We ran LDA on orthorhombic MgSiN2 and found that its total magnetic moment per atom is 0.00 μB/atom.

When monoclinic Ag3SbTe4 [C2/m, no. 12] is calculated with r2SCAN+rVV10, the total magnetic moment per atom is 0.00 μB/atom.